Computed values

## F1 Li1 S1 Sr1 (P4/nmm, #129)
GW (G₀W₀@r2SCAN) results
theoretical band gap: 5.87 eV

## Er3Pt2 (C2/m)
r²SCAN results
remark: 4f levels left out
theoretical band gap: 0.00 eV